compound; method; result
SiO2 in the Theta-1 (TON) structure with 1 CF2 groups at bridging sites; PBE-D4; "zero-frequency dielectric constant 3.66; binding energy Eb of adsorbed H2O 37.7 kJ/mol; calculated density 2.02 g/cc"
ATO framework of SiGeO4 with CF2 at 12 bridging sites; PBE perturbation theory for the electronic part and Born charges, with r2SCAN-D4 force constants; zero-frequency dielectric constant 4.36